DFT results

r2SCAN meta-GGA predicts that the calcium zirconium selenide CaZrSe$_{3}$ [C2/m] has a cell volume per atom of 28.6 Å³ per atom.
r2SCAN+rVV10 predicts that MgZnSnSb$_{2}$Te [P3m1] has a cell volume per atom of 32.0 Å³ per atom.